* CaIrSn2 (space group Cmcm): r2SCAN interband imaginary permittivity ε″ at 3 eV 13, interband imaginary permittivity ε″ at 5 eV 8.6
* BaAg2AsTe4 (space group I222): r²SCAN+rVV10 interband imaginary permittivity ε″ at 3 eV 11, interband imaginary permittivity ε″ at 5 eV 8.1